Calculated properties

Within PET-OMat-S (machine-learned potential), a neutral Ga interstitial in In2GaAlP4 (Amm2) (32-atom cell, from the pure elements) is found to have an E$_{f}$ of 2.55 eV.
A neutral Bi vacancy in La2AgBi (P4/mmm) (32-atom cell, from the pure elements) was studied in DFT-LDA (remark: doubtful: it includes the strain energy of another functional's geometry), where its E$_{f}$ equals 2.91 eV.
Within hybrid DFT (HSE06), a neutral indium self-interstitial in Al2 As1 In2 P3 (Fmm2, no. 42) (32-atom supercell, referenced to the pure elements) (remark: doubtful: it includes the strain energy of another functional's geometry) is found to have an E$_{f}$ of 4.83 eV.
Within rVV10, a neutral H interstitial in CrI3 (P-31m) (24-atom cell, Cr-rich) is found to have an E$_{f}$ of 1.21 eV.
Within hybrid DFT (HSE06), neutral carbon at an interstitial site in Ga1 Sn2 Ti6 (P31m, no. 157) (27-atom supercell, referenced to the pure elements) (remark: doubtful: it includes the strain energy of another functional's geometry) is found to have an E$_{f}$ of -0.67 eV.
A neutral missing tellurium atom (site 1 of 2) in Hf5 S6 Se2 Te2 (Cm, no. 8) (30-atom supercell, referenced to the pure elements) was studied in vdW-DF2 (remark: doubtful: it includes the strain energy of another functional's geometry), where its E$_{f}$ equals 2.16 eV.
Within DFT (r2SCAN), a neutral missing tantalum atom in C4 Hf2 Nb1 Ta1 (R-3m, no. 166) (32-atom supercell, referenced to the pure elements) is found to have an E$_{f}$ of 6.82 eV.
Within DFT (PBEsol), neutral carbon at an interstitial site in Al4 La1 Rh1 Si2 (P4/mmm, no. 123) (32-atom supercell, referenced to the pure elements) is found to have an E$_{f}$ of 2.21 eV.